Calculated properties

monoclinic ZnMgSi2O6 in C2/c, monoclinic | DFT-PBEsol | mean distance from the Mg site to its 8 nearest neighbours 2.480 Å